Computed values

Q: What does HSE06@PBE give for M'-yttrium orthotantalate(010) (5.5 Å film)?
A: The electron affinity is 2.31 eV.

Task: estimate the HSE06+D3(BJ) result for the (11-20) surface of Cd2SeTe (P3m1) (8.8 Å film).
Answer: computed band gap 2.48 eV

Task: estimate the EAM (force field) result for Ni2Cu3 (C2/m).
Answer: volume 11.6 Å³ per atom

Q: What does GGA-PBE give for W3Ta2Ti(100) (P2/m) (5.6 Å film)?
A: The density of states within about 0.2 eV of the Fermi level is 1.248 states/eV per atom.

Q: What does r²SCAN give for Ni2CaP2(100) (I4/mmm) (5.8 Å film)?
A: The density of states within about 0.2 eV of the Fermi level is 0.433 states/eV per atom.

Q: What does GGA-PBEsol give for Sr2RuNbO6 (I4/m)?
A: The density of states within about 0.2 eV of the Fermi level is 0.332 states/eV per atom, the spin polarisation near the Fermi level is -72.50 % and the largest spin moment on one atom is 0.574 μB.

Q: What does GGA-PBEsol give for the (100) face of strontium gallium tantalate (Sr2GaTaO6) (I4/m) (11.1 Å film)?
A: The surface energy is 1.31 J/m².

Q: What does GGA-PBE give for CaF2-type cobalt disilicide(111) (15.5 Å film)?
A: The surface energy is 1.46 J/m².

Task: estimate the GGA-PBE result for VTiO4 (Pmc2_1).
Answer: lattice constant a 3.808 Å, lattice constant b 8.798 Å, lattice constant c 5.909 Å, density 2.731 g/cm³, mean distance to the nearest neighbour 1.825 Å and mean distance from Ti to its 5 nearest neighbours 1.906 Å

Q: What does GGA-PBE give for C11b Al2Fe(100) (8.9 Å film) (remark: doubtful)?
A: The work function is 4.18 eV.

Q: What does r²SCAN give for the neutral cadmium vacancy in cubic rubidium trifluorocadmate (40-atom cell)?
A: The mean outward shift of the defect site's first shell of neighbours is 0.125 Å and the largest shift of a host atom is 0.256 Å.

Q: What does GGA-PBE give for Al3PN2 (Cmc2_1)?
A: The energy of formation is -0.98 eV per atom.

Task: estimate the GGA-PBEsol result for the neutral germanium vacancy in a sheet of germanium(II) selenide (GeSe) (36-atom cell).
Answer: work function 4.72 eV

Task: estimate the PET-MAD-S 1.6+D3(BJ) (machine-learned potential) result for GaInS3 (R32).
Answer: energy of formation -0.77 eV per atom

Task: estimate the rev-vdW-DF2 result for the (110) surface of zinc-blende BP (F-43m) (6.4 Å film).
Answer: ionization potential 5.95 eV

Q: What does LDA give for the neutral tin vacancy in rutile tin(IV) oxide (under +3% of biaxial strain in the (001) plane, 24-atom cell)?
A: The mean outward shift of the defect site's first shell of neighbours is 0.111 Å and the largest shift of a host atom is 0.133 Å.

Task: estimate the revPBE result for ω-hafnium metal(0001) (13.1 Å film).
Answer: computed band gap 0.00 eV
In experiments on bulk Hf (hcp, P63/mmc), the band gap is 0 eV (a metal, no gap).

Q: What does HSE06@PBE give for a sheet of CdTeMoO6 (P-421m) (2 layers)?
A: The computed band gap is 4.50 eV.
Experiment gives bulk CdTeMoO6 (tetragonal, P-421m) a band gap of 3.59 eV.

Q: What does r²SCAN give for a neutral Mo-on-V antisite in MoVS2Se2 (P-6m2) (24-atom cell)?
A: The net spin moment of the cell is 1.989 μB and the largest spin moment on one atom is 0.738 μB.

Q: What does GGA-PBE give for aluminum-site gallium in AlV (P4/mmm) (6.25% Ga)?
A: The lattice constant a is 2.669 Å, the lattice constant c is 4.023 Å, the mean distance from the doped site to its 12 nearest neighbours is 2.733 Å and the change in volume per atom is -0.164 %.

Task: estimate the r²SCAN result for a (0001) slab of nickel (Ni) (about 8 Å thick, with Pd for the outermost Ni).
Answer: computed band gap 0.00 eV

Task: estimate the GGA-PBEsol result for the (10-10) surface of δ′-NbN (P63/mmc) (7.7 Å film).
Answer: work function 3.66 eV
As measured, NbN (phase not stated) has a work function of 3.92 eV.

Task: estimate the WC result for Ga3As2Sb (P3m1).
Answer: computed gap between filled and empty levels 0.000 eV

Task: estimate the GGA-PBE result for Rh5Ir (C2/m).
Answer: volume 14.1 Å³ per atom